{"compound": "gaseous RhCp(PF3)", "system": "name: (cyclopentadienyl)(trifluorophosphine)rhodium", "method": "B2GP-PLYP-D3(BJ)//ωB97X-D3(BJ)", "remark": "not checked against measurements", "VDE (anion) [eV]": 2.54}
{"compound": "gaseous As4", "system": "name: tetraarsenic", "method": "B2GP-PLYP-D3(BJ)//ωB97X-D3(BJ)", "remark": "not checked against measurements; spin-contaminated", "VDE (anion) [eV]": 1.47}